Computed values

Crystal	Space group	Case	Functional	Remark	Result
HLaS	#187	-	LDA	-	theoretical smallest direct gap 2.194 eV
N2NbTi	#123	-0.8% (001) biaxial strain	vdW-DF-cx	-	density of states within about 0.2 eV of the Fermi level 0.471 states/eV per atom; mean Fermi velocity 7.662 10⁵ m/s; mean in-plane stress, positive in tension -5.996 GPa
C4Hf3NV2	#160	-	rMS-RPBEl	doubtful: it includes the strain energy of another functional's geometry	energy of formation -0.83 eV per atom
LaAg4Al3	R-3m	-	PET-OMat-S (machine-learned potential)	without LO-TO splitting	top optical phonon 267 cm⁻¹
Ag2B2S3Se	#5	C2 ordering, 54% unlike pairs	optB88-vdW	doubtful: a label or description may not fit the structure that was computed	theoretical band gap 1.99 eV
C2H6Se6	#14	under uniaxial strain of -1.5% in the [010] direction, other dimensions fixed	HSE06+D3	-	mean electron mass 1.66 electron masses
SbV2	#139	-	PET-OMat-S (machine-learned potential)	-	bulk modulus 146 GPa
CoMo2	#140	-0.75% [110] uniaxial strain	SevenNet-0 (machine-learned potential)	-	volume 14.2 Å³ per atom